Computed values

Q: What does r2SCAN with half a core hole give for an O atom (of a hydroxyl; neighbours Ga at 1.94 Å (which has 5 O), In at 2.31 Å (6 O); H at 0.968 Å; 0.97 Å from the defect) at interstitial H (charge +1; as a hydroxyl; nearest metals Ga at 2.4 Å, Ga at 2.6 Å, In at 2.8 Å, In at 3.1 Å and Zn at 3.3 Å) in underdense amorphous InGaZnO4 of density 5.24 g/cm³ (broadened by 1 eV, energy scale aligned to the experimental peak of ZnO) (remark: such values missed their lab check; a learned potential made the glass; includes a lasting rearrangement of the glass)?
A: The E_onset (O K-edge, σ = 0.25 Mb) is 533.98 eV, the normalized first moment of the O K-edge XAS spectrum over 528–548 eV is 540.04 eV, the energy position of peak 1 of 4 in the O K-edge X-ray absorption near-edge structure is 535.5 eV, the O K-edge NEXAFS peak energy (2nd peak out of 4) is 537.8 eV, the position of the 3rd of 4 oxygen K-edge X-ray absorption peaks is 541.4 eV and the location of the 4th of 4 maxima in the O K-edge absorption cross-section is 545.3 eV.

Task: estimate the r2SCAN with half a core hole result for an O atom (neighbours Ga at 1.85 Å (which has 4 O), Ga at 1.92 Å (4 O), Ga at 1.94 Å (5 O)) in amorphous In-Ga oxide (In:Ga = 1:2) (defect-free, quenched sample 6, 1 eV broadening, energy scale calibrated to ZnO's measured peak) (remark: such values missed their lab check; a learned potential made the glass).
Answer: E_onset (O K-edge, σ = 0.25 Mb) 532.69 eV, normalized first moment of the O K-edge XAS spectrum over 528–548 eV 539.46 eV, energy position of peak 1 of 3 in the O K-edge X-ray absorption near-edge structure 535.0 eV, O K-edge NEXAFS peak energy (2nd peak out of 3) 538.2 eV and position of the 3rd of 3 oxygen K-edge X-ray absorption peaks 541.8 eV